[HSE06] AlBiO3 (#12), under biaxial strain of -1% in the (001) plane: calculated VBM–CBM gap = 3.46 eV
[PBEsol] In3Sc2N5 (C2/m): cell volume per atom = 12.0 Å³/atom
[SevenNet-l3i5 (machine-learned potential)] Lu6TeO12 (R-3), on the lattice of Bi6TeO12: compression modulus = 39 GPa
[PBEsol] NiGa2 (#123): electronic density of states near the Fermi level (within about 0.2 eV) = 0.482 states/eV per atom, ⟨vF⟩ = 6.730 10⁵ m/s
[r²SCAN] Ti3Te4 (#148), under biaxial strain of -1% in the (0001) plane: energy relative to the unstrained structure = 0.708 meV per atom, half-trace of the in-plane stress tensor (compression negative) = -0.394 GPa
[SCAN] IrSbSe (#14): calculated VBM–CBM gap = 0.32 eV
[HSE06] Ta2Co2GeSi (Pmc21): formation energy per atom = -0.46 eV per atom
[r2SCAN+rVV10] NbPt4S6Se4 (#156), +2.4% axial strain in the [11-20] direction: electronic density of states near the Fermi level (within about 0.4 eV) = 0.212 states/eV per atom, energy relative to the unstrained structure = 4.938 meV per atom, uniaxial normal stress (compression negative) = 3.287 GPa